At the r²SCAN+rVV10 level, Na2InGaGe4N8 in No. 1 shows a shear modulus of 78 GPa and a Young's modulus of 200 GPa.
At the r²SCAN level, Sr2Th3Hf5N10 in No. 12 shows a shear modulus of 130 GPa and a Young's modulus of 319 GPa.
At the r²SCAN level, Ag4CrSn3Te8 in No. 166 shows a shear modulus of 24 GPa and a Young's modulus of 64 GPa.
According to r²SCAN, Mg4In2N in No. 65 has a shear modulus of 47 GPa and a Young's modulus of 114 GPa.
According to r²SCAN+rVV10, anti-NiAs-type RhB has a shear modulus of 118 GPa and a Young's modulus of 312 GPa.
At the r²SCAN level, LiRh3Cu4In8 in No. 221 shows a shear modulus of 29 GPa and a Young's modulus of 79 GPa.
According to r²SCAN, Pu2C3-type Th2C3 has a shear modulus of 87 GPa and a Young's modulus of 219 GPa.
According to r²SCAN, CsTi4AsO2Te2 in No. 123 has a shear modulus of 43 GPa and a Young's modulus of 106 GPa.
According to LDA, CsRbMo3Tc3Sb3Se3 in No. 11 has a shear modulus of 17 GPa and a Young's modulus of 44 GPa.
According to r²SCAN+rVV10, Cs9PTe3 in No. 221 has a shear modulus of 5 GPa and a Young's modulus of 14 GPa.
According to r²SCAN, La12BiMg3Al5Se27 in No. 1 has a shear modulus of 25 GPa and a Young's modulus of 65 GPa.
At the GGA-PBEsol level, ScPSe in No. 62 shows a shear modulus of 62 GPa and a Young's modulus of 151 GPa.
At the r²SCAN+rVV10 level, Cu3Al5As2Se6 in No. 199 shows a shear modulus of 34 GPa and a Young's modulus of 89 GPa.
At the r²SCAN+U level, Ni13OsO14 in No. 148 shows a shear modulus of 83 GPa and a Young's modulus of 221 GPa.
At the r²SCAN level, half-Heusler MnIrSb shows a shear modulus of 45 GPa and a Young's modulus of 122 GPa.
According to r²SCAN, YTh2N2 in No. 164 has a shear modulus of 52 GPa and a Young's modulus of 132 GPa.